{"formula": "reaction Ir(MeCp)(cod)* + O* → Ir(cyclo[CCH2CH2CHCHCH2CH2CH])(MeCp)* + OH* on Ir(111) precovered with 7.4 O per nm²", "case": "1.61 nm² cell, cod: 1,5-cyclooctadiene", "xc": "RPBE//rev-vdW-DF2", "remark": "it binds differently on the clean surface; the clean surface's cell may differ in width", "ETS(covered) − ETS(clean), both relative to the gas phase [eV]": 0.28}
{"formula": "scission of surface-bound (CH3)2NNH2 into surface-bound N(CH3)2 and NH2 on Mo(110) predosed with O to 10.7 atoms/nm²", "case": "in-plane cell area 1.12 nm²", "xc": "r²SCAN+rVV10//rev-vdW-DF2", "remark": "the same calculation in rev-vdW-DF2 missed its lab check on clean surfaces' barriers; the layer has a lower arrangement that the search missed", "ETS(covered) − ETS(clean), both relative to the gas phase [eV]": 0.23}
{"formula": "reaction Al(CH3)2Cl* → Al(CH3)Cl* + CH3* on Al-terminated θ-CuAl2(001) precovered with 2.2 Me-amd per nm²", "case": "1.83 nm² cell, Me-amd: N,N'-dimethylacetamidinate", "xc": "r²SCAN+rVV10//rev-vdW-DF2", "remark": "the same calculation in rev-vdW-DF2 missed its lab check on clean surfaces' barriers; the layer has a lower arrangement that the search missed; the barrier may be too high, as the path starts above the reactants' lowest state; counts from the reactant's rearranged layer; the top may be too high, as its layer is in a higher form than the reactant's; the clean surface's cell may differ in width", "ETS(covered) − ETS(clean), both relative to the gas phase [eV]": 0.41}
{"formula": "reaction Rh(acac)(cod)* → Rh(cyclo[CH2CH2CHCHCH2CHCHCH])(acac)* + H* on Rh(211) precovered with 11.2 B per nm²", "case": "1.78 nm² cell, acac: acetylacetonate, cod: 1,5-cyclooctadiene", "xc": "RPBE//rev-vdW-DF2", "remark": "the barrier may be far too high, as the path may not begin at the reactant's lowest pose; the clean surface was searched harder than the layer; it binds differently on the clean surface", "ETS(covered) − ETS(clean), both relative to the gas phase [eV]": 1.25}
{"formula": "the reaction Ta(N(CH3)2)2* → Ta(N(CH3)2)* + N(CH3)2* on Al-terminated Al3Ta(110) precovered with 17.2 Al per nm²", "case": "1.4 nm² cell", "xc": "rev-vdW-DF2", "remark": "this method missed its lab check on clean surfaces' barriers; a lower path, on which other bonds change too, may exist; the clean surface was searched harder than the layer", "ETS(covered) − ETS(clean), both relative to the gas phase [eV]": 0.04}
{"formula": "Si2H6* + Cl* -> SiH3SiH2* + HCl* on Ni/Si-terminated NiSi(111), Cl precoverage 6.9 per nm²", "case": "in-plane cell area 1.16 nm²", "xc": "r²SCAN+rVV10//rev-vdW-DF2", "remark": "the same calculation in rev-vdW-DF2 missed its lab check on clean surfaces' barriers; the surface itself rearranges; it binds differently on the clean surface", "ETS(covered) − ETS(clean), both relative to the gas phase [eV]": 0.65}
{"formula": "scission of surface-bound SiH(CH3)3 into surface-bound SiH(CH3)2 and CH3 on Ru(0001) predosed with Cl to 5.9 atoms/nm²", "case": "in-plane cell area 1.02 nm²", "xc": "rev-vdW-DF2", "remark": "this method missed its lab check on clean surfaces' barriers; the barrier may be too high, as the path starts above the reactants' lowest state; only an estimate, as no saddle converged; the clean surface's value is doubtful", "ETS(covered) − ETS(clean), both relative to the gas phase [eV]": -0.37}
{"formula": "the reaction SiH3CH3* → CH3* + SiH3* on Si-terminated C54-TiSi2(111) precovered with 4.4 CH3CH(CH3)O per nm²", "case": "1.36 nm² cell", "xc": "RPBE//rev-vdW-DF2", "remark": "the layer has a lower arrangement that the search missed; the surface itself rearranges; counts from the reactant's rearranged layer; the top may be too high, as its layer is in a higher form than the reactant's; the search may have missed a lower arrangement of the layer; it binds differently on the clean surface", "ETS(covered) − ETS(clean), both relative to the gas phase [eV]": 1.58}
{"formula": "reaction Si3H8* → SiH3SiH2* + SiH3* on Si-terminated tetragonal MoSi2(112) precovered with 3.6 (Cp) per nm²", "case": "in-plane cell area 1.65 nm²", "xc": "r²SCAN+rVV10//rev-vdW-DF2", "remark": "the same calculation in rev-vdW-DF2 missed its lab check on clean surfaces' barriers; the barrier may be too high, as the path starts above the reactants' lowest state; the layer rearranges into a higher form than its reference, and a lower one may exist; the search may have missed a lower arrangement of the layer; the clean surface's cell may differ in width", "ETS(covered) − ETS(clean), both relative to the gas phase [eV]": 1.31}
{"formula": "the reaction RuF5* → RuF4* + F* on Al-terminated RuAl(100) precovered with 2.8 CH3CH(CH2)CH3 per nm²", "case": "1.07 nm² cell", "xc": "r²SCAN+rVV10//rev-vdW-DF2", "remark": "the same calculation in rev-vdW-DF2 missed its lab check on clean surfaces' barriers", "ETS(covered) − ETS(clean), both relative to the gas phase [eV]": 0.39}
{"formula": "reaction Ta(CH3)3Cl2* → Ta(CH3)3Cl* + Cl* on Si-terminated TaSi2(10-12) precovered with 3.9 N(CH3)2 per nm²", "case": "in-plane cell area 1.53 nm²", "xc": "rev-vdW-DF2", "remark": "this method missed its lab check on clean surfaces' barriers; it binds differently on the clean surface", "ETS(covered) − ETS(clean), both relative to the gas phase [eV]": 1.89}
{"formula": "reaction Si2Cl6* → SiCl2SiCl3* + Cl* on Ni-terminated δ-Ni2Si(100) (axes b < a < c) precovered with 3.8 Cl per nm²", "case": "in-plane cell area 1.05 nm²", "xc": "r²SCAN+rVV10//rev-vdW-DF2", "remark": "the same calculation in rev-vdW-DF2 missed its lab check on clean surfaces' barriers; the layer rearranges into a higher form than its reference, and a lower one may exist; DFT didn't follow the whole path; the clean surface's value is doubtful", "ETS(covered) − ETS(clean), both relative to the gas phase [eV]": 0.08}